{"compound": "AgCuAl (010)", "space_group": "P21/m", "system": "film thickness 11.0 Å", "method": "DFT (r2SCAN)", "computed band gap [eV]": 0.00}
{"compound": "BaWN3 (010)", "space_group": "C2/m", "system": "film thickness 7.7 Å", "method": "vdW-DF-cx", "computed band gap [eV]": 1.02}